Calculated properties

[DFT-HSE06] α-quartz SiO2, complex of a Si vacancy and a Zr dopant on a Si site, lowest-energy configuration for each charge state (remark: the supercell may bias an open shell's anisotropy; depends on the cell's size; not checked against measurements): ΔEf (q = -1, EF = E_VBM) at a hydrostatic volume change ΔV/V0 = -1.5% = 20 meV, ΔEf (q = -1, EF = E_VBM) at a hydrostatic volume change ΔV/V0 = +1.5% = -11 meV, change in defect formation energy at -2% biaxial strain in the (001) plane for charge state -1, with the Fermi level at the VBM = 26 meV, formation enthalpy change of the defect in charge state -1 with uniaxial loading along [100] to -1% strain, preferred orientation, Fermi energy at the valence-band edge = -114 meV, formation enthalpy change of the defect in charge state -1 with uniaxial loading along [100] to +1% strain, preferred orientation, Fermi energy at the valence-band edge = -82 meV
[DFT-HSE06] 4H-SiC, complex of a C vacancy and a Ga dopant on a Si site, lowest-energy configuration for each charge state (remark: not checked against measurements): ΔEf (q = -1, EF = E_VBM) at a hydrostatic volume change ΔV/V0 = -1.5% = 27 meV, ΔEf (q = -1, EF = E_VBM) at a hydrostatic volume change ΔV/V0 = +1.5% = -37 meV, change in defect formation energy at -2% biaxial strain in the (001) plane for charge state -1, with the Fermi level at the VBM = -230 meV, change in defect formation energy at +2% biaxial strain in the (001) plane for charge state -1, with the Fermi level at the VBM = -239 meV, formation enthalpy change of the defect in charge state -1 with uniaxial loading along [100] to -1% strain, preferred orientation, Fermi energy at the valence-band edge = -150 meV, formation enthalpy change of the defect in charge state -1 with uniaxial loading along [100] to +1% strain, preferred orientation, Fermi energy at the valence-band edge = -123 meV
[DFT-HSE06] MgO (Fm-3m), B on Mg's site next to Sc on Mg's site, in its lowest form at each charge (remark: not checked against measurements): ΔEf (q = +2, EF = E_VBM) at a hydrostatic volume change ΔV/V0 = -1.5% = 123 meV, ΔEf (q = +2, EF = E_VBM) at a hydrostatic volume change ΔV/V0 = +1.5% = -125 meV, E_f(ε) − E_f(0) for charge state q = +2 with EF at the VBM, biaxial strain ε = -2% in the (001) plane, most favorable orientation = 289 meV, E_f(ε) − E_f(0) for charge state q = +2 with EF at the VBM, biaxial strain ε = +2% in the (001) plane, most favorable orientation = -195 meV, formation enthalpy change of the defect in charge state +2 with uniaxial loading along [110] to -1% strain, preferred orientation, Fermi energy at the valence-band edge = 94 meV, formation enthalpy change of the defect in charge state +2 with uniaxial loading along [110] to +1% strain, preferred orientation, Fermi energy at the valence-band edge = 11 meV
[DFT-HSE06] hafnon (HfSiO4), complex of a F dopant on an O site and a B dopant on a Si site, lowest-energy configuration for each charge state (remark: the pair may not be bound; not checked against measurements): ΔEf (q = -2, EF = E_VBM) at a hydrostatic volume change ΔV/V0 = -1.5% = 3 meV, ΔEf (q = -2, EF = E_VBM) at a hydrostatic volume change ΔV/V0 = +1.5% = -26 meV, change in defect formation energy at -2% biaxial strain in the (001) plane for charge state -2, with the Fermi level at the VBM = -146 meV, change in defect formation energy at +2% biaxial strain in the (001) plane for charge state -2, with the Fermi level at the VBM = 47 meV, formation enthalpy change of the defect in charge state -2 with uniaxial loading along [100] to -1% strain, preferred orientation, Fermi energy at the valence-band edge = -50 meV, formation enthalpy change of the defect in charge state -2 with uniaxial loading along [100] to +1% strain, preferred orientation, Fermi energy at the valence-band edge = -4 meV